{"compound": "triclinic Ta2Nb6Mo", "space_group": "P-1", "method": "r2SCAN meta-GGA", "volume-normalized absorption cross section of a small nanosphere in water (400–700 nm) [μm²/μm³]": 13, "volume-normalized absorption cross section of a small nanosphere in water (700–1350 nm) [μm²/μm³]": 4.6}
{"compound": "monoclinic Mg8IrBi2", "space_group": "C2/m", "method": "r2SCAN meta-GGA", "volume-normalized absorption cross section of a small nanosphere in water (400–700 nm) [μm²/μm³]": 11, "volume-normalized absorption cross section of a small nanosphere in water (700–1350 nm) [μm²/μm³]": 4.9}
{"compound": "CaLaPtCu", "space_group": "Amm2", "method": "r2SCAN meta-GGA", "volume-normalized absorption cross section of a small nanosphere in water (400–700 nm) [μm²/μm³]": 22, "volume-normalized absorption cross section of a small nanosphere in water (700–1350 nm) [μm²/μm³]": 7.5}
{"compound": "orthorhombic Y6RuPd5", "space_group": "Cmmm", "method": "r2SCAN meta-GGA", "volume-normalized absorption cross section of a small nanosphere in water (400–700 nm) [μm²/μm³]": 28, "volume-normalized absorption cross section of a small nanosphere in water (700–1350 nm) [μm²/μm³]": 7.3}
{"compound": "Sc2FeRu3", "space_group": "R-3m", "method": "r2SCAN meta-GGA", "volume-normalized absorption cross section of a small nanosphere in water (400–700 nm) [μm²/μm³]": 11, "volume-normalized absorption cross section of a small nanosphere in water (700–1350 nm) [μm²/μm³]": 2.7}
{"compound": "orthorhombic NbIr6Al5", "space_group": "Immm", "method": "r2SCAN meta-GGA", "volume-normalized absorption cross section of a small nanosphere in water (400–700 nm) [μm²/μm³]": 12, "volume-normalized absorption cross section of a small nanosphere in water (700–1350 nm) [μm²/μm³]": 4.0}
{"compound": "monoclinic La4Pd2Ag5", "space_group": "P2/m", "method": "r2SCAN meta-GGA", "volume-normalized absorption cross section of a small nanosphere in water (400–700 nm) [μm²/μm³]": 25, "volume-normalized absorption cross section of a small nanosphere in water (700–1350 nm) [μm²/μm³]": 6.4}
{"compound": "Y2Ni4IrAs3", "space_group": "P-4m2", "method": "r2SCAN meta-GGA", "volume-normalized absorption cross section of a small nanosphere in water (400–700 nm) [μm²/μm³]": 19, "volume-normalized absorption cross section of a small nanosphere in water (700–1350 nm) [μm²/μm³]": 6.5}
{"compound": "tetragonal Mn2CoZnN", "space_group": "P4/mmm", "method": "r2SCAN meta-GGA", "volume-normalized absorption cross section of a small nanosphere in water (400–700 nm) [μm²/μm³]": 17, "volume-normalized absorption cross section of a small nanosphere in water (700–1350 nm) [μm²/μm³]": 6.9}
{"compound": "Rh3Al", "space_group": "I4/mmm", "method": "r2SCAN meta-GGA", "volume-normalized absorption cross section of a small nanosphere in water (400–700 nm) [μm²/μm³]": 9.8, "volume-normalized absorption cross section of a small nanosphere in water (700–1350 nm) [μm²/μm³]": 2.7}
{"compound": "tetragonal Nb4Co4Si7", "space_group": "I4/mmm", "method": "r2SCAN meta-GGA", "volume-normalized absorption cross section of a small nanosphere in water (400–700 nm) [μm²/μm³]": 14, "volume-normalized absorption cross section of a small nanosphere in water (700–1350 nm) [μm²/μm³]": 5.2}
{"compound": "monoclinic Pd8Si2Sb", "space_group": "C2/m", "method": "r2SCAN meta-GGA", "volume-normalized absorption cross section of a small nanosphere in water (400–700 nm) [μm²/μm³]": 19, "volume-normalized absorption cross section of a small nanosphere in water (700–1350 nm) [μm²/μm³]": 6.1}